In experiments on SrO (Fm-3m) at ambient pressure, the electron mass is 0.77 m_e (polaron, Hall mobility). At the LDA (VWN) level, rock-salt SrO (Fm-3m) (at 16 GPa) shows a mean electron effective mass of 0.47 electron masses.
At the r2SCAN+rVV10 level, BiSb3Se2Te4 (Pm) (remark: doubtful: the gap is so narrow that the bands may be inverted) shows a mean electron effective mass of 0.09 electron masses.
At the TM level, Ga2SSe2 (Cm) (remark: doubtful: the cell isn't fully relaxed) shows a mean electron effective mass of 0.18 electron masses.
According to TASK, TiZnN2 (I-42d) has a mean electron effective mass of 0.75 electron masses.
At the DFT-PBEsol level, Cs2NbO3F (I4mm) (remark: doubtful) shows a mean electron effective mass of 0.43 electron masses.
At the DFT-PBEsol level, PtCa2O4 (Cmmm) shows a mean electron effective mass of 1.23 electron masses.
According to DFT-r2SCAN, ordered Mg0.2Zn0.8S0.4Se0.6 (R3m) has a mean electron effective mass of 0.17 electron masses.
At the HLE16 level, In2LiAgSe4 (I-4) shows a mean electron effective mass of 0.29 electron masses.
At the DFT-r2SCAN level, Pt3Ti2ZrSi3 (P3m1) shows a mean electron effective mass of 0.51 electron masses.
At the GLLB-SC level, ordered Cd0.5Zn0.5Se0.25S0.75 (C2) shows a mean electron effective mass of 0.16 electron masses.
According to vdW-DF-cx, AuNa2Br (Fm-3m) has a mean electron effective mass of 0.25 electron masses.
At the r2SCAN+D3(BJ)-ATM level, GaPO2Se2 (P1) (remark: doubtful) shows a mean electron effective mass of 0.46 electron masses.